compound  space group  theory  atomic volume [A^3/atom]
orthorhombic SiZr2SnO8  Amm2  PBEsol  11